| formula | symmetry | case | functional | surface energy of the lowest termination of (001) at the Sb-rich limit [J/m²] | work function of the lowest termination of (001) at the Sb-rich limit [eV] |
|---|---|---|---|---|---|
| Hf<sub>2</sub>GaSb<sub>3</sub> | P-4m2 | face: (0 0 1), rich: Sb | r²SCAN+rVV10 | 0.86 | 4.50 |